First-principles data

A Br atom (in Br3Si; bonded to Si; one of 3 alike) of reacted SiBr4 (split into Br3Si (on O) and Br (on Hf)) on a-HfO2 with OH coverage of 6.7 nm⁻² (at a coverage of 0.84/nm²) was studied in r²SCAN ΔSCF on r²SCAN+rVV10 geometries (remark: not checked against measurements; one small patch, and a learned potential made the glass; other products may be lower), where its Br 3d5/2 binding energy minus that of Br bonded to Si in gaseous SiBr4 equals -2.05 eV, its initial-state term of ΔEB(Br 3d5/2) relative to Br attached to Si in SiBr4 gas equals -1.33 eV and its final-state term of ΔBE(Br 3d5/2) vs. gas-phase SiBr4 (reference Br bonded to Si) equals -0.72 eV. the short-circuited TaN(111)/wz-Al0.86Sc0.14N(0001)/TaN(111) heterostructure with each electrode terminated by its Ta plane (thickness = 8 cation planes, lower-concentration cation in ordered zigzag chains, misfit strain applied to the rock-salt TaN electrodes, abrupt interfaces and a single domain assumed) was studied in RPBE on r²SCAN+rVV10 geometries (remark: the same calculation in r2SCAN+rVV10 missed its lab check; an electrode reconstructed; includes any change in the interface's bonding), where its change in electron barrier height on polarisation reversal (pointing away from the electrode minus towards it) equals -0.18 eV. Interstitial Na at the 90° Shockley partial in Si [Fd-3m] (Burgers vector 1/6⟨112⟩, line along ⟨110⟩, glide plane (111), core structure: glide set, with the double-period reconstruction, one defect per 15.4 Å of line) was studied in dielectric-dependent r²SCAN hybrid on r²SCAN geometries (remark: the same calculation in r2SCAN missed its lab check), where its defect–dislocation interaction energy at defect charge q = +1, with attraction counted as positive equals 1.33 eV. Within DFT-r2SCAN, dissolved Sn in TiB2 [P6/mmm] (rich limits set by the pure elements or spontaneous vacancies, ignoring other compounds) (remark: this method missed its lab check; may not be converged with the cell's size; this route is in doubt) is found to have an equilibrium Ea for Ti-vacancy-assisted diffusion from the ground-state site, Ti-rich of 10.91 eV and an equilibrium Ea for Ti-vacancy-assisted diffusion from the ground-state site, B-rich of 7.02 eV. Within DFT-r2SCAN, a pair made of S on the O site and a Ga monovacancy in beta-gallium oxide [C2/m] (with the Ga site 4-coordinated by O (⟨d⟩ = 1.84 Å) and the O site 3-coordinated by Ga (⟨d⟩ = 1.87 Å), net spin moment 0 μ_B at q = +1, 1 μ_B at q = 0) (remark: one charge is never the lowest (negative U); the same atoms are lower as another defect; it has rearranged away from the named sites; from an extrapolated curve; such barriers missed their lab check, and real ones can be far lower) is found to have a classical e⁻ capture barrier (CCD curve crossing, q_initial = +1) of 0.63 eV and a ΔEb for e⁻ capture (Marcus), initial charge state +1 of 0.40 eV. Hf at an Nb site in a-Ni60Nb40 (average over sites) was studied in DFT-r2SCAN (remark: a learned potential made the glass), where its Bader partial charge of hafnium equals 1.40 e, its Hf Bader volume equals 13.9 Å^3, its magnetic moment of the hafnium atom, m(Hf) equals 0 μ_B and its nearest-neighbor distance of Hf equals 2.61 Å. Within DFT-HSE06, interstitial Zn near the amorphous-SiO2-on-amorphous-InGaZnO4 interface (model 2) (6.6 Å into the amorphous InGaZnO4 from interface 2, bonded to 4 O at charge +2) (remark: one site in one model; shallow levels aren't counted; includes a wider rearrangement of the stack; the defect moves or rebonds away from this site) is found to have a stable charge state across the a-InGaZnO4 band gap of 2 e. Within DD-PBE0, H at an interstitial site in amorphous In-Sn-Zn oxide (In:Sn:Zn = 4:1:1 at. ratio) (Δμ = 0 relative to ½H2, EF = CBM, sample 4 with 150 atoms) (remark: a learned potential made the glass; the activation energy is too high, to judge by measurements on In-Ga-Zn oxides) is found to have an E_f + Em (lowest formation energy, long-range migration barrier), q = +1 of 0.10 eV. Within r²SCAN+rVV10//rev-vdW-DF2, the dissociation of Ti(N(CH3)2)Cl2* into TiCl2* and N(CH3)2* on Si/Ti-terminated Ti5Si3(0001) (remark: the same calculation in rev-vdW-DF2 missed its lab check; run without spin, with rev-vdW-DF2's change with spin added; the program warned about an electronic state) is found to have a forward activation barrier from the adsorbed reactant of 0.66 eV. c-Ge (Fd-3m) at a substitutional V doping level of 6.8×10²⁰ cm⁻³ (atomic fraction 1.56%) (periodic array of neutral dopants, at the undoped r2SCAN lattice, conduction band edge taken at L) was studied in DFT-r2SCAN (remark: the same calculation in HSE06 missed its lab check), where its SOC correction to m*_opt for the undoped host with rigid bands filled to the same hole density equals 14 %. Within r²SCAN+rVV10, wurtzite ZnS with Cd on 8.33% of the cation sites (stress-free, one quasi-random Zn44Cd4S48 cell) is found to have a mean Bader charge on Zn atoms of 0.97 e, a mean Bader charge on Cd atoms of 0.93 e and a mean Bader charge on S atoms of -0.97 e. interstitial nitrogen just below the Si/Ti-terminated (210) surface of TiSi (axes b < c < a, 1.0 N atoms/nm², most stable site up to 2.15 Å deep) was studied in rev-vdW-DF2 (remark: this method missed its lab check on pure metals), where its E_abs(N) vs. NH3(g) − 3/2 H2(g) (exothermic if < 0) equals 0.05 eV and its energy with respect to surface-adsorbed N equals 0.44 eV. Within RPBE//rev-vdW-DF2, HCHO* → HCO* + H* on acac-precovered Ru(0001) (2.5 acac/nm²) (1.59 nm² cell, acac: acetylacetonate) is found to have a forward activation barrier from the adsorbed reactant of 0.40 eV. A neutral In atom on Si's site in bromine-passivated silicon (001) surface with 2×1 periodicity (2.36 nm² slab cell) was studied in HSE06-D3(BJ)//r²SCAN+rVV10 (remark: r2SCAN+rVV10 missed its lab check), where its energy change on moving the atom from the ninth to the sixth layer equals -0.04 eV and its ΔE_seg (ninth layer to top layer, Br of that site removed as ½ Br2), negative if favourable equals 0.59 eV. Within r²SCAN+rVV10, the band of the rock of CH3 bonded to N (the 2nd highest in wavenumber of 4 such; one mode per cell) at the reacting site after the step N-H* + Hf(NMe2)4 → N-Hf(NMe2)3* + HNMe2 on NH2/NH-terminated amorphous Si3N4 (4.3 NH2/nm², 4.3 NH/nm²) (lateral cell size 1.2 nm²) (remark: such values missed their lab check in r2SCAN+rVV10; one small patch, and a learned potential made the glass; the product may have lower forms) is found to have a harmonic wavenumber of 1216 cm⁻¹. the reaction Cu(P(CH3)3)(Cp)* → Cu(cyclo[CCHCHCHCH])(P(CH3)3)* + H* on Al-terminated θ-CuAl2(001) precovered with 6.6 CH3 per nm² (simulation cell of 1.83 nm² in the surface plane) was studied in r²SCAN+rVV10//rev-vdW-DF2 (remark: the same calculation in rev-vdW-DF2 missed its lab check on clean surfaces' barriers; the surface itself rearranges; the layer rearranges into a higher form than its reference, and a lower one may exist), where its forward activation barrier from the adsorbed reactant equals 1.06 eV. Within DFT-r2SCAN, a pair made of C on the O site and N on the O site in HZO (HfZrO4) [Pc] (polar orthorhombic phase, Hf and Zr in alternate (001) planes, charge +3, at a 4-fold site of O and a 3-fold site of O, C1 symmetry, atom: the defect's N, with 1 C, 2 Hf, 2 Zr and 4 O as neighbours) (remark: the structure may be metastable in r2SCAN) is found to have an Einstein wavenumber ν̃_E in the stiffest direction with the remaining atoms held fixed of 1009 cm⁻¹, an Einstein-oscillator wavenumber ν̃_E for one atom vibrating along its second-stiffest axis in an otherwise rigid lattice of 632 cm⁻¹ and a ν̃_E (softest axis, all other atoms fixed) of 401 cm⁻¹. Within TASK, the H-decorated V_N near the interface between SiO2 and the polar GaN surfaces (3.9 Å from the SiO2/Ga-face GaN(0001) interface (interface 1), on the GaN side) (remark: one site in one model; a metastable level in HSE06; the passivant doesn't stay bonded at the defect; the same calculation in HSE06 missed its lab check) is found to have a (+2/+1) charge transition level above the VBM of GaN of 1.94 eV. A C atom (bonded to 3 H and C; one of 2 alike) of intact adsorbed iPrOH on pristine monoclinic ZrO2(-111) (at a coverage of 0.75/nm²) was studied in r²SCAN ΔSCF on r²SCAN+rVV10 geometries (remark: not checked against measurements), where its core-level C 1s binding-energy shift relative to C bonded to 3 H and C in gaseous iPrOH, a mean over 2 such atoms equals -0.37 eV, its initial-state part of the C 1s shift (relative to C bonded to 3 H and C in gaseous iPrOH, a mean over 2 such atoms) equals 0.69 eV and its final-state (screening) part of the C 1s shift (relative to C bonded to 3 H and C in gaseous iPrOH, a mean over 2 such atoms) equals -1.06 eV. The reaction O-H* + O-Al(NMe2)2* → (O)2Al(NMe2)* + HNMe2 (later ligand exchange; following O-H* + Al(NMe2)3 → O-Al(NMe2)2* + HNMe2; the grafted Al is bonded to one O and one OH of the surface) on hydroxylated α-Al2O3(0001), with 15.3 bridging OH per nm² (1.37 nm² cell) was studied in transition-state theory on r²SCAN+rVV10 (remark: this method missed its lab check on barriers; the products lie above the transition state), where its common logarithm of the rate constant in s⁻¹ for passing over the barrier from the start of the reaction path at 100 °C equals 8.8, its common logarithm of the rate constant in s⁻¹ for passing over the barrier from the start of the reaction path at 200 °C equals 9.6, its common logarithm of the rate constant in s⁻¹ for passing over the barrier from the start of the reaction path at 300 °C equals 10.1 and its common logarithm of the rate constant in s⁻¹ for passing over the barrier from the start of the reaction path at 400 °C equals 10.4. the transition state of the gas-phase protolysis SiH(N(CH3)2)3 + HBr → SiHBr(N(CH3)2)2 + HN(CH3)2 (singlet pathway, elementary step 2 of 2) was studied in ωB97X-D3(BJ), where its Si–N distance (bond broken in the reaction) equals 1.98 Å, its Mayer bond index of the Si-N bond that the reaction cleaves equals 0.68, its H–Br distance (bond broken in the reaction) equals 2.35 Å, its Mayer bond index of the H-Br bond that the reaction cleaves equals 0.09, its Si-Br bond distance (bond that forms during the reaction) equals 2.63 Å and its Si-Br MBO (bond formed on reaction) equals 0.63. Within PBEsol on HSE06 geometries, Se on the N site in wurtzite aluminum nitride (charge 0, spin 1/2, about Cs symmetry, nucleus: Al with 4 N at 1.90 to 1.92 Å and 1 Al at 2.64 Å, 2.64 Å from the atom with the most spin, mean of 2 alike) is found to have a ²⁷Al CQ of 2.05 MHz and an integrated spin magnetization in the atom's Voronoi volume of 0.091 electrons. Within B2GP-PLYP-D3(BJ)//ωB97X-D3(BJ), the gas-phase dissociative electron attachment e⁻ + Zr(vinyl)(NMe2)3 → Zr(NMe2)3⁻ + C2H3 (remark: not checked against measurements) is found to have a thermochemical threshold Eth(0 K) of 3.43 eV. Within DFT-HSE06, an adatom of Si on free-standing monolayer 1T-HfS2 (remark: such sites, shapes and spins missed their lab check) is found to have a M_tot (spin only, q = +2) of 0.0 μ_B, a shortest Si–S interatomic distance at charge +2 of 2.35 Å, a vertical height of Si above the outermost atomic layer of the monolayer, charge state +2 of 1.29 Å, a Bader charge on Si (q = +2) of 1.34 e, a M_tot (spin only, q = +1) of 1 μ_B and a shortest Si–S interatomic distance at charge +1 of 2.35 Å. An O atom (bonded to 1 Ga and 2 Zn; 2.95 Å from the defect) at an O vacancy (charge +2; the missing O was bonded to 4 Zn; nearest metals Zn at 2.1 Å, Zn at 2.4 Å, Zn at 2.5 Å, Zn at 2.5 Å and Zn at 3.0 Å) in gallium zinc oxide (amorphous, 1 Ga per 5 Zn) was studied in DFT-r2SCAN (remark: such values missed their lab check; a learned potential made the glass), where its ¹⁷O quadrupole coupling C_Q (eQV_zz/h) equals 4.94 MHz and its asymmetry parameter η of the electric field gradient tensor equals 0.60. Rh on the Ti site in PZT 50/50 (Pb2ZrTiO6) [R3m] was studied in r²SCAN with HSE06 band edges (remark: less sure for a partly filled d or f shell; the carriers may be the host's own; a charge may not be stable; the host's gap is unsure), where its (−/3−) charge transition level above the VBM equals 3.43 eV and its (−/3−) charge transition level below the CBM equals 0.45 eV. a short-circuited Mo(110)/Hf0.5Zr0.5O2(001)/Mo(110) capacitor with a polar Pca2_1 film (8-cation-layer ordered-alloy film, bcc-Mo electrodes strained to the film lattice, monodomain, sharp interfaces, P relative to cubic fluorite, topmost cation layer fully substituted with Sc, 1/2 O vacancies at the top interface per cation in that layer, P pointing away from the top electrode) was studied in TASK on r²SCAN+rVV10 geometries (remark: not checked against measurements), where its internal electric field along the film normal (positive along the polarization) equals -6.2 MV/cm. the TaH2(CH3O)3 + H2 → TaH3(CH3O)2 + CH3OH protolysis transition state in the gas phase (reaction path with 2S+1 = 1) was studied in ωB97X-D3(BJ), where its interatomic distance R(H-O) of the incipient bond equals 1.25 Å and its Mayer bond index for the forming H-O bond equals 0.37. 1H-WSe2 monolayer (free-standing) with two nearest-possible Se vacancies on opposite faces, plus one O atom (at the penetration transition state) was studied in rev-vdW-DF2 on r²SCAN+rVV10 geometries (remark: bonds of the sheet break open), where its total spin moment Ms equals 2 μ_B. Within DFT-r2SCAN, a pair made of Y on the La site and the O self-interstitial in hexagonal lanthanum oxide [P-3m1] (charge +2, at a 4-fold site of O, C1 symmetry, atom: the other of the defect's two O, with 1 O, 1 Y and 3 La as neighbours) (remark: the structure may be metastable in r2SCAN) is found to have an Einstein wavenumber ν̃_E in the stiffest direction with the remaining atoms held fixed of 659 cm⁻¹, an Einstein-oscillator wavenumber ν̃_E for one atom vibrating along its second-stiffest axis in an otherwise rigid lattice of 417 cm⁻¹ and a ν̃_E (softest axis, all other atoms fixed) of 173 cm⁻¹. the gas-phase ion-pair formation e⁻ + Ir(Me-amd) → Ir⁻ + Me-amd⁺ (rearranged) + e⁻ (Me-amd: N,N'-dimethylacetamidinato) was studied in CCSD(T)//ωB97X-D3(BJ) (remark: not checked against measurements), where its thermochemical threshold Eth(0 K) equals 9.76 eV. Within r²SCAN+rVV10, Ge at the coincidence interface of Cu(111) with two sheets of graphene (solute coverage of one atom per 0.66 nm², surface unit cells matched 12:13, relative rotation 16.1°, -1.5% and -1.5% strain on graphene) (remark: the same calculation in r2SCAN missed its lab check; an idealized interface, with no sites tried inside the graphene) is found to have a Rice-Wang embrittlement energy per solute atom, signed negative for embrittlers and positive for cohesion enhancers, solute ending up on the Cu fracture surface of -0.11 eV and a W_sep(segregated) − W_sep(clean), solute on the Cu free surface of -0.03 J/m^2.